Computed values

PBEsol ΔSCF on r2SCAN+rVV10 geometries gives a surface Zn atom (bonded to 3 O, and to N of the adsorbate; 1.6 Å below the adsorbate-free surface's top heavy atom) beside intact adsorbed HNMe2 on bare a-InGaZnO₄ (coverage 0.86 per nm²) (remark: its lab check passed, but had no case like this; one small patch, and a learned potential made the glass; its calibration, in a metal, may not carry over) a core-level Zn 2p3/2 binding energy (from the vacuum level of the adsorbate-free surface, calibrated to one measured line) of 1027.21 eV.